Simulation summary

wurtzite GaN [P63mc], Cd on Ga's site next to S on N's site, charge +1, spin 1/2, about C1 symmetry, nucleus: Ga with 4 N at 1.93 to 1.95 Å, 1.95 Å from the atom with the most spin, the higher in isotropic coupling's size of 2 such
functional: r2SCAN on HSE06 geometries
quadrupole coupling eQVzz/h of ⁶⁹Ga: 7.23 MHz
net spin on the atom (in its Voronoi cell): -0.004 electrons